{"formula": "OZn", "case": "Zn-site Os, charge-state-specific ground-state geometry", "xc": "hybrid DFT (HSE06)", "remark": "the spin is unsure; not checked against measurements", "transition level above the valence band top at a hydrostatic volume change of -1.5% (+2/+1) [eV]": 2.427, "transition level above the valence band top at -2% biaxial strain in the (001) plane (+2/+1) [eV]": 2.483, "transition level above the valence band top at +2% biaxial strain in the (001) plane (+2/+1) [eV]": 2.457, "transition level above the valence band top at -1% strain under uniaxial stress along [100] in the most favourable orientation (+2/+1) [eV]": 2.423, "transition level above the valence band top at +1% strain under uniaxial stress along [100] in the most favourable orientation (+2/+1) [eV]": 2.400}
{"formula": "heavily doped CdTe (F-43m) with 6.25% substitution of Te by Br ([Br] = 9.0×10²⁰ cm⁻³)", "case": "non-SOC calculation, ordered array of charge-neutral dopants, undoped r2SCAN+rVV10 cell parameters", "xc": "DFT (r2SCAN)", "remark": "the same calculation in HSE06 missed its lab check", "computed change in the band gap (undoped host with as many electrons in jellium) [eV]": -0.020}
{"formula": "amorphous In-Ga-Zn oxide (In:Ga:Zn = 3:2:1)", "case": "O atom (bonded to 3 In and 1 Ga; 3.07 Å from the defect) at interstitial H (charge +1; as a hydroxyl; nearest metals Zn at 2.4 Å, Ga at 2.5 Å, Zn at 2.5 Å, In at 2.9 Å and In at 3.1 Å)", "xc": "DFT (r2SCAN)", "remark": "not checked against measurements; a learned potential made the glass; without the cell's charged background, about 0.2 eV higher per unit of positive charge; with the core hole its sign may differ", "initial-state O 1s binding-energy shift (relative to its element's mean in the defect-free film) [eV]": 0.50, "initial-state O 1s binding-energy shift (relative to the same atom without the defect) [eV]": 0.13}
{"formula": "gaseous Mo(CF3)F5", "case": "name: pentafluoro(trifluoromethyl)molybdenum", "xc": "binary-encounter-Bethe (BEB) theory on G0W0 levels//ωB97X-D3(BJ)", "remark": "not checked against measurements", "total electron-impact ionization cross section at 200 eV [Å²]": 13.7, "total electron-impact ionization cross section at 500 eV [Å²]": 9.18, "total electron-impact ionization cross section at 1000 eV [Å²]": 5.88}